- Li-doped CuGaSe2 (10^17.2 cm⁻³) grown at 900 °C with an anion share of 1 and a Cu share of 1: VASP (PBEsol with hybrid band edges) (remark: a lower limit) log10 of the solubility per cm³ 21.50